DFT results

| formula | symmetry | experimental value | functional | result |
|---|---|---|---|---|
| AgIr2Cr | C2/m, monoclinic | - | r2SCAN | largest atomic magnetic moment 2.79 Bohr magnetons; μ_0M_s 0.04 T; unsigned degree of spin polarisation at E_F 6 % |
| zavaritskite (bismuth oxide fluoride) | - | band gap 3.64 eV | HSE06 | calculated direct band gap 4.27 eV |
| Cu2Bi2Se5 | P63/mmc, hexagonal | - | r²SCAN+rVV10 | E_form -0.24 eV atom⁻¹ |
| ScAlP2 | P3m1 | - | r²SCAN+rVV10 | mean atomic volume 20.1 A^3/atom |